First-principles data

crystal; space group; system; method; atomic volume [Å³ per atom]
ordered Hf0.5Zr0.5C; P4/mmm, No. 123; ε_[001] = +1%, uniaxial; LDA; 12.4
Mg3GeO4; Cm, No. 8; -; LDA; 10.5
ScLuO3; R32, No. 155; -; MACE-MPA-0 (machine-learned potential); 12.8
La3LuO4Cl4; I4mm, No. 107; -; MACE-MPA-0 (machine-learned potential); 19.1